Q: What does DFT (PBEsol) give for K2NiF4-type Ca2GeO4 (I4/mmm) (-1.5% equibiaxial strain in (001))?
A: The computed band gap is 3.45 eV.

Q: What does rSCAN give for Hg3Mg5S7Se (P3m1) (-2% equibiaxial strain in (0001))?
A: The mean electron effective mass is 0.21 electron masses.